We ran RPBE + dilute-defect thermodynamics on nickel monosilicide (NiSi) in Pnma (Ni-rich by 0.2 at.%) (remark: the same calculation in r2SCAN missed its lab check on diffusion in compounds) and found that its Ea,eff for V_Si-mediated diffusion along [001] at 300 °C (formation + migration) is 1.90 eV, its Ea,eff for Ni_i-mediated diffusion along [001] at 300 °C (formation + migration) is 2.26 eV and its Ea,eff for Si_i-mediated diffusion along [001] at 300 °C (formation + migration) is 4.41 eV.
We ran PBEsol + dilute-defect thermodynamics on titanium monosilicide (TiSi) in Pnma (Si-rich by 0.2 at.%) (remark: the same calculation in r2SCAN missed its lab check on diffusion in compounds) and found that its effective activation energy for diffusion via Si vacancies along the b axis at 300 °C (formation + migration) is 4.74 eV, its effective activation energy for diffusion via Ti vacancies along the b axis at 300 °C (formation + migration) is 3.79 eV, its effective activation energy for diffusion along b via the Ti antisite-vacancy pair at 300 °C (formation + migration) is 11.29 eV, its effective activation energy for divacancy-mediated diffusion along the b axis at 300 °C (formation + migration) is 5.23 eV and its sum of effective formation and migration energies for Si interstitial diffusion along b at 300 °C is 4.10 eV.
When titanium disilicide (TiSi2) in Cmcm (Si-rich by 0.2 at.%) is calculated with PBEsol + dilute-defect thermodynamics (remark: the same calculation in r2SCAN missed its lab check on diffusion in compounds), the effective activation energy for diffusion via Si vacancies along the b axis at 300 °C (formation + migration) is 3.27 eV and the sum of effective formation and migration energies for Si interstitial diffusion along b at 300 °C is 5.27 eV.
We ran r2SCAN + dilute-defect thermodynamics on hafnium monosilicide (HfSi) in Pnma (Hf-rich by 0.2 at.%) (remark: this method missed its lab check on diffusion in compounds) and found that its Ea,eff for V_Si-mediated diffusion along [001] at 300 °C (formation + migration) is 3.79 eV, its total effective activation energy Qc for diffusion parallel to the c axis by the Hf antisite/vacancy defect pair at 300 °C, sum of formation and migration terms is 3.54 eV and its Ea,eff for Si_i-mediated diffusion along [001] at 300 °C (formation + migration) is 8.57 eV.
When dipalladium silicide (Pd2Si) in P-62m (Pd-rich by 0.2 at.%) is calculated with PBEsol + dilute-defect thermodynamics (remark: the same calculation in r2SCAN missed its lab check on diffusion in compounds; a lower path may exist; the crystal distorts easily, so it may depend on the cell), the in-plane (⟂ c) effective diffusion activation energy at 300 °C, Si vacancy mechanism, including formation and migration terms is 2.70 eV, the Ea = E_f + Em for diffusion in the ab plane mediated by Si antisite-vacancy pairs at 300 °C, effective value is 6.34 eV and the effective activation energy of diffusion perpendicular to the c axis at 300 °C, Si interstitial mechanism, formation and migration included is 5.24 eV.
We ran PBEsol + dilute-defect thermodynamics on vanadium disilicide (VSi2) in P6222 (Si-rich by 0.2 at.%) (remark: the same calculation in r2SCAN missed its lab check on diffusion in compounds) and found that its in-plane (⟂ c) effective diffusion activation energy at 300 °C, Si vacancy mechanism, including formation and migration terms is 3.83 eV and its effective activation energy of diffusion perpendicular to the c axis at 300 °C, Si interstitial mechanism, formation and migration included is 4.40 eV.
We ran r2SCAN + dilute-defect thermodynamics on HfSi2 in Cmcm (0.2 at.% excess Si) (remark: this method missed its lab check on diffusion in compounds) and found that its effective diffusion activation energy along [100] at 300 °C, Si vacancy mechanism, sum of formation and migration energies is 2.49 eV, its effective activation energy for diffusion along a via the Hf antisite-vacancy pair at 300 °C (formation + migration) is 6.66 eV and its Ea,eff(Si_i, ∥a, 300 °C), formation plus migration is 4.02 eV.
When scandium monosilicide (ScSi) in Cmcm (Si-rich by 0.2 at.%) is calculated with r2SCAN + dilute-defect thermodynamics (remark: this method missed its lab check on diffusion in compounds; a lower path may exist), the effective activation energy for diffusion via Si vacancies along the b axis at 300 °C (formation + migration) is 7.67 eV, the effective activation energy for diffusion along b via the Si antisite-vacancy pair at 300 °C (formation + migration) is 2.45 eV, the effective activation energy for divacancy-mediated diffusion along the b axis at 300 °C (formation + migration) is 5.48 eV and the sum of effective formation and migration energies for Si interstitial diffusion along b at 300 °C is 3.65 eV.
When IrSi in Pnma (0.2 at.% excess Si) is calculated with PBEsol + dilute-defect thermodynamics (remark: the same calculation in r2SCAN missed its lab check on diffusion in compounds; the perfect crystal would probably distort at 0 K; the crystal distorts easily, so it may depend on the cell; may not be converged with the cell's size), the effective activation energy for diffusion via Si vacancies along the b axis at 300 °C (formation + migration) is 4.83 eV, the effective activation energy for diffusion along b via the Ir antisite-vacancy pair at 300 °C (formation + migration) is 9.01 eV, the sum of effective formation and migration energies for Ir interstitial diffusion along b at 300 °C is 5.18 eV and the sum of effective formation and migration energies for Si interstitial diffusion along b at 300 °C is 1.89 eV.
We ran RPBE + dilute-defect thermodynamics on Pt2Si in I4/mmm (0.2 at.% excess Si) (remark: the same calculation in r2SCAN missed its lab check on diffusion in compounds; a lower path may exist) and found that its Ea,eff for V_Si-mediated diffusion along [001] at 300 °C (formation + migration) is 6.21 eV, its total effective activation energy Qc for diffusion parallel to the c axis by the Pt antisite/vacancy defect pair at 300 °C, sum of formation and migration terms is 10.26 eV, its total effective activation energy Qc for diffusion parallel to the c axis by the Si antisite/vacancy defect pair at 300 °C, sum of formation and migration terms is 0.96 eV, its effective diffusion activation energy parallel to c at 300 °C, divacancy mechanism, including formation and migration terms is 4.17 eV and its Ea,eff for Si_i-mediated diffusion along [001] at 300 °C (formation + migration) is 2.45 eV.
We ran PBEsol + dilute-defect thermodynamics on palladium monosilicide (PdSi) in Pnma (Si-rich by 0.2 at.%) (remark: the same calculation in r2SCAN missed its lab check on diffusion in compounds) and found that its Ea,eff for V_Si-mediated diffusion along [001] at 300 °C (formation + migration) is 3.03 eV, its Ea,eff for Pd_i-mediated diffusion along [001] at 300 °C (formation + migration) is 4.46 eV and its Ea,eff for Si_i-mediated diffusion along [001] at 300 °C (formation + migration) is 2.58 eV.
We ran RPBE + dilute-defect thermodynamics on lanthanum disilicide (LaSi2) in I41/amd (Si-rich by 0.2 at.%) (remark: the same calculation in r2SCAN missed its lab check on diffusion in compounds) and found that its Ea,eff for V_Si-mediated diffusion along [001] at 300 °C (formation + migration) is 1.58 eV and its total effective activation energy Qc for diffusion parallel to the c axis by the La antisite/vacancy defect pair at 300 °C, sum of formation and migration terms is 8.19 eV.
We ran RPBE + dilute-defect thermodynamics on ZrSi2 in Cmcm (0.2 at.% excess Si) (remark: the same calculation in r2SCAN missed its lab check on diffusion in compounds) and found that its effective activation energy for diffusion via Si vacancies along the b axis at 300 °C (formation + migration) is 3.03 eV and its sum of effective formation and migration energies for Si interstitial diffusion along b at 300 °C is 3.49 eV.
When lutetium monosilicide (LuSi) in Cmcm (Si-rich by 0.2 at.%) is calculated with PBEsol + dilute-defect thermodynamics (remark: the same calculation in r2SCAN missed its lab check on diffusion in compounds; a lower path may exist), the effective diffusion activation energy along [100] at 300 °C, Si vacancy mechanism, sum of formation and migration energies is 7.74 eV, the effective activation energy for diffusion along a via the Si antisite-vacancy pair at 300 °C (formation + migration) is 2.46 eV and the effective activation energy for divacancy-mediated diffusion along the a axis at 300 °C (formation + migration) is 5.50 eV.
We ran RPBE + dilute-defect thermodynamics on dinickel silicide (Ni2Si) in Pnma (Si-rich by 0.2 at.%) (remark: the same calculation in r2SCAN missed its lab check on diffusion in compounds; a lower path may exist) and found that its Ea,eff for V_Si-mediated diffusion along [001] at 300 °C (formation + migration) is 4.59 eV, its total effective activation energy Qc for diffusion parallel to the c axis by the Ni antisite/vacancy defect pair at 300 °C, sum of formation and migration terms is 7.69 eV and its effective diffusion activation energy parallel to c at 300 °C, divacancy mechanism, including formation and migration terms is 3.28 eV.
When pentatitanium trisilicide (Ti5Si3) in P63/mcm (Ti-rich by 0.2 at.%) is calculated with r2SCAN + dilute-defect thermodynamics (remark: this method missed its lab check on diffusion in compounds; a lower path may exist), the in-plane (⟂ c) effective diffusion activation energy at 300 °C, Si vacancy mechanism, including formation and migration terms is 5.33 eV.
We ran r2SCAN + dilute-defect thermodynamics on CaSi in Cmcm (0.2 at.% excess Ca) (remark: this method missed its lab check on diffusion in compounds; a lower path may exist; uses lower magnetic states in which it wasn't relaxed) and found that its effective activation energy for diffusion via Si vacancies along the b axis at 300 °C (formation + migration) is 3.62 eV, its effective activation energy for diffusion along b via the Ca antisite-vacancy pair at 300 °C (formation + migration) is 2.62 eV, its effective activation energy for diffusion along b via the Si antisite-vacancy pair at 300 °C (formation + migration) is 8.52 eV, its effective activation energy for divacancy-mediated diffusion along the b axis at 300 °C (formation + migration) is 4.68 eV, its sum of effective formation and migration energies for Ca interstitial diffusion along b at 300 °C is 3.95 eV and its sum of effective formation and migration energies for Si interstitial diffusion along b at 300 °C is 4.68 eV.
We ran r2SCAN + dilute-defect thermodynamics on pentatungsten trisilicide (W5Si3) in I4/mcm (W-rich by 0.2 at.%) (remark: this method missed its lab check on diffusion in compounds) and found that its Ea,eff for V_Si-mediated diffusion along [001] at 300 °C (formation + migration) is 1.68 eV, its Ea,eff for V_W-mediated diffusion along [001] at 300 °C (formation + migration) is 3.69 eV and its Ea,eff for Si_i-mediated diffusion along [001] at 300 °C (formation + migration) is 5.84 eV.
We ran PBEsol + dilute-defect thermodynamics on niobium disilicide (NbSi2) in P6222 (Si-rich by 0.2 at.%) (remark: the same calculation in r2SCAN missed its lab check on diffusion in compounds) and found that its in-plane (⟂ c) effective diffusion activation energy at 300 °C, Si vacancy mechanism, including formation and migration terms is 4.10 eV and its effective activation energy of diffusion perpendicular to the c axis at 300 °C, Si interstitial mechanism, formation and migration included is 2.79 eV.